Calculations on Cs2Ge2O3 [R-3m] (in the Cs2Sn2O3 lattice) with DFT-r2SCAN yield a lowest optical phonon at the zone centre (negative if imaginary) of -76.85 cm⁻¹.
Calculations on purple gold (Al2Au) (ε_biax = -0.5% in the (111) plane) with DFT-r2SCAN yield a lattice constant a of 6.000 Å, a density of 7.716 g/cm³, a mean distance to the nearest neighbour of 2.596 Å, a shortest distance from Al to its first shell of neighbours of 2.596 Å, a longest distance from Al to its first shell of neighbours of 2.604 Å and a strain normal to the (111) plane of 0.490 %. Measurements on unstrained Al2Au (C1 (fluorite or antifluorite type), Fm-3m) find a = 5.99 Å. Measurements on unstrained Al2Au (fcc, Fm-3m) find a density of 7.71 g/cm³ (X-ray density from lattice constant).
Calculations on BiInO4 [Cmmm] (ε_biax = +1.5% in the (001) plane) with DFT-r2SCAN yield a lattice constant a of 6.897 Å, a lattice constant b of 7.158 Å, a lattice constant c of 3.311 Å, a density of 7.880 g/cm³, a mean distance to the nearest neighbour of 2.114 Å and a shortest distance from O to its first shell of neighbours of 2.083 Å.
Calculations on NaCsO2Cl [Cm] with DFT-r2SCAN yield a formation energy of -1.26 eV per atom.